Simulation summary

We ran LAK on r²SCAN geometries on an O atom (bonded to 1 In, 2 Ga and 1 Zn; 2.77 Å from the defect) at an O vacancy holding one H (charge -1; as H on metal; the missing O was bonded to 3 In; nearest metals In at 1.6 Å, In at 2.1 Å, In at 2.2 Å, Ga at 2.9 Å and Ga at 3.5 Å) in a-InGaZnO<sub>4</sub> obtained at a quenching rate of 3 K ps⁻¹ (remark: such values missed their lab check; a learned potential made the glass; metals trap two of the electrons, and in HSE06 such forms are almost never as stable as charge +1) and found that its ¹⁷O quadrupole coupling constant (C_Q) is 4.73 MHz.